## F/Ag(111) with 20.8 F atoms nm⁻² adsorbed on the originally clean surface, 0.86 nm² cell
r2SCAN+rVV10 results
remark: a rebuilt layer, which a real surface needn't reach; from a provisional projection
ICOHP averaged over the bonds from added F to its Ag neighbours (6 bonded, one or more over 0.6 Å higher than the F): -0.48 eV
average F-Ag bond order (ICOBI) for added F bonded to 6 Ag (at least one of them more than 0.6 Å above the F): 0.06